DFT results

[r2SCAN] Ga atom inserted into amorphous SiBCN containing 8% H, charge +1, mean over cells (remark: not checked against measurements; the glass is a bond-switching model; the guest binds to a flaw of the glass in some cells): E_m (10 Å, from lowest-energy site) = 1.85 eV
[HSE06] V_N–O complex near the Si3N4/polar Al0.25Ga0.75N interface, 1.4 Å into the Al0.25Ga0.75N from interface 1, the metal face, (0001), of Al0.25Ga0.75N against Si3N4 (remark: one site in one model; not checked against measurements): defect passivation energy with a reservoir of O2 molecules and a mid-gap Fermi level in Al0.25Ga0.75N (negative for an exothermic reaction) = -5.05 eV, passivation reaction energy (negative if exothermic) from H2O, releasing H2 (Fermi level at mid-gap of Al0.25Ga0.75N) = -2.44 eV
[r2SCAN] Al replacing Ti at the (101) twin boundary in C54-phase TiSi2, most stable site, one solute atom per 0.80 nm², with a the shortest axis and c the longest: minimum Al-Si distance from the solute = 2.53 Å, minimum Al-Ti distance from the solute = 3.10 Å, net Bader charge of the Al solute = 1.87 e, volume of the Voronoi polyhedron around the Al solute = 14.7 Å^3
[r2SCAN+rVV10 on rev-vdW-DF2 geometries] bare (110)-oriented copper surface, ordered monolayer of the carboxylic acid C11H5F17O2 (R-COOH → RCOO* + ½ H2, R = 1H,1H,2H,2H-perfluorodecyl) (remark: not checked against measurements; a thicker slab binds a little more weakly; a small difference, which magnifies errors): grafting energy per additional molecule between grafting densities of 2.79 and 3.19 nm⁻² (negative = favourable) = -1.9 eV, grafting energy per additional molecule between grafting densities of 3.19 and 3.72 nm⁻² (negative = favourable) = -2.3 eV